First-principles data

When BaSrMgAg [Amm2] is calculated with r2SCAN, the Ba 5d partial density of states at the Fermi level per eV per Ba atom is 1.01, the Sr 4d partial density of states at the Fermi level per eV per Sr atom is 0.71 and the Ag 4d partial density of states at the Fermi level per eV per Ag atom is 0.022.
We ran r2SCAN+U on orthorhombic CoAl2TeO8 [Cmmm] and found that its E_form is -2.0 eV per atom.
We ran r2SCAN on cubic Nb4Co2C [Fd-3m] and found that its Nb 4d partial density of states at the Fermi level per eV per Nb atom is 0.58, its Co 3d partial density of states at the Fermi level per eV per Co atom is 1.12 and its C 2p partial density of states at the Fermi level per eV per C atom is 0.071.
When tetragonal La2AgZn3Ga4 [P-4m2] is calculated with r2SCAN, the Im ε_inter at ħω = 3 eV is 14 and the Im ε_inter at ħω = 5 eV is 8.0.
We ran r2SCAN on monoclinic CaSn(AsO4)2 [C2/m] and found that its electron DOS mass mde is 0.47 mₑ, its effective density of states in the conduction band at 300 K is 8.1e+18 per cm³, its CB1–CB2 separation is 2.43 eV, its hole eff. mass is 2.7 mₑ, its density-of-states mass md* for holes is 4.5 mₑ and its VB effective density of states at 300 K is 2.4e+20 per cm³.
We ran r2SCAN on Ca3Ag6In5 [Immm] and found that its 4d-projected electron count per Ag site in the occupied bands is 9.8, its normalized first moment of the occupied Ag 4d projected density of states about EF is -5.13 eV, its 5s-projected electron count per In site in the occupied bands is 1.4, its normalized first moment of the occupied In 5s projected density of states about EF is -5.74 eV, its 5p-projected electron count per In site in the occupied bands is 2.7 and its normalized first moment of the occupied In 5p projected density of states about EF is -2.41 eV.
When orthorhombic TiP2S6 [Fdd2] is calculated with r2SCAN, the EFG tensor eigenvalue Vzz for Ti is -1.74 ×10²¹ V/m², the ηQ(Ti) is 0.28, the Ti quadrupolar coupling magnitude is 10.4 MHz, the highest-frequency Ti NQR line is 2.21 MHz, the EFG tensor eigenvalue Vzz for P is 0.31 ×10²¹ V/m² and the ηQ(P) is 0.93.
We ran r2SCAN on rhombohedral Ba3LaInW2O12 [R3m] and found that its electron DOS mass mde is 9.5 mₑ, its effective density of states in the conduction band at 300 K is 7.4e+20 per cm³, its CB1–CB2 separation is 0.00 eV, its hole eff. mass is 3.8 mₑ, its density-of-states mass md* for holes is 11 mₑ and its VB effective density of states at 300 K is 8.7e+20 per cm³.
When AgNiRuF6 [P-31c] is calculated with r2SCAN+U, the cell volume per atom is 14 Å3/atom.
When tetragonal La2Pd4AuP3 [P-4m2] is calculated with r2SCAN, the ρλ product along the least favorable axis is 32.2 ×10⁻¹⁶ Ω m².
When MgCuIn2 [P4mm] is calculated with r2SCAN, the Cu 3d partial density of states at the Fermi level per eV per Cu atom is 0.075, the In 5s partial density of states at the Fermi level per eV per In atom is 0.14 and the In 5p partial density of states at the Fermi level per eV per In atom is 0.42.
We ran r2SCAN+U shifted to the HSE06 gap on rhombohedral MnSn(BO3)2 [R-3] and found that its ordinary refractive index at 589 nm is 1.85 and its refractive index along the c axis at 589 nm is 1.76. In the lab, MnSn(BO3)2 (R-3) shows a refractive index of 1.854 (tusionite, dolomite type, at 589 nm, in the basal plane) and a refractive index of 1.757 (tusionite, dolomite type, at 589 nm, along c).